Calculated properties

A P(S) center in CuGaSnSeS₃ [C2/m] was studied in the study of a defect (r2SCAN, against HSE06's band edges), where its dopant defect formation energy with E_F at the centre of the gap equals 1.22 eV. Within the study of a defect (r2SCAN, against HSE06's band edges, with one trapped carrier's self-interaction removed), a Li(Zn) center in MgZn₃O₄ [Pmn2₁] is found to have a dopant defect formation energy with E_F at the centre of the gap of 0.82 eV. A Be(Al) center in ZnAlON [P2₁/c] was studied in the study of a defect (r2SCAN, against HSE06's band edges, with one trapped carrier's self-interaction removed), where its dopant defect formation energy with E_F at the centre of the gap equals 2.11 eV. Within the study of a defect (r2SCAN, against HSE06's band edges), a Be(Al) center in ZnAlNS [Pca2₁] is found to have a dopant defect formation energy with E_F at the centre of the gap of 0.94 eV. Within the study of a defect (r2SCAN+rVV10, against HSE06's band edges), a Be(Al) center in Al₂SbP [I4̄2d] is found to have a dopant defect formation energy with E_F at the centre of the gap of 0.36 eV. Within the study of a defect (r2SCAN, against HSE06's band edges, with one trapped carrier's self-interaction removed), a B(Si) center in CsAlSi₄Te₁₀ [I4̄] is found to have a dopant defect formation energy with E_F at the centre of the gap of 0.82 eV. A Li(Mg) center in Mg₆Pd₅HfBr₃₆ [P321] was studied in the study of a defect (r2SCAN+rVV10, against HSE06's band edges, with one trapped carrier's self-interaction removed), where its dopant defect formation energy with E_F at the centre of the gap equals 0.89 eV. Within the study of a defect (r2SCAN+rVV10, against HSE06's band edges), a P(S) center in K₂S [Fm3̄m] is found to have a dopant defect formation energy with E_F at the centre of the gap of 0.94 eV.